Compound	Symmetry	Method	Result
Bi4V2O11	P21	r2SCAN meta-GGA	cell volume per atom 16.9 A^3/atom
CoUS3	Pnma	r2SCAN meta-GGA	Pugh's ratio B/G 2.01; vl 4.38 km/s; speed of sound (transverse waves) 2.39 km/s; Debye velocity 2.67 km/s; ΘD 303 K; κL,min 0.74 W m⁻¹ K⁻¹